Calculated properties

thermal ALD of NiAl on Al/Ni-terminated NiAl(110) from Ni(dmap)2, then Al(CH3)3, doses: 10 Pa for 2 s then 100 Pa for 10 s, with 5 s purges, dmap: 1-dimethylamino-2-propoxide by a mean-field microkinetic model on rev-vdW-DF2 (worse than guessing on published processes) (remark: this model missed its lab check; growth from the precursor alone may be false; the model has no sink for the precursor's carbon, so any that stays limits growth; unlimited, CVD-like growth from an endless supply of gas, off the film's composition, with solid C favoured) => net Al growth per cycle (200 °C) 0.078 atoms/nm², net Ni growth per cycle (200 °C) 3.0 atoms/nm²
fcc Au, V_Au-mediated Ga_Au diffusion, path: the lowest for long-range travel by RPBE (remark: a rival form or path lies close; the same calculation in PBEsol missed its lab check) => migration volume (positive if pressure raises the barrier) 2.4 Å³, slope of the migration barrier with tensile biaxial strain in the (111) plane (minimum over orientations) -32 meV/%, slope of the migration barrier with tensile biaxial strain in the (111) plane (maximum over orientations) 16 meV/%, slope of the migration barrier with tensile strain under uniaxial stress along [100] (minimum over orientations) -26 meV/%, slope of the migration barrier with tensile strain under uniaxial stress along [100] (maximum over orientations) 11 meV/%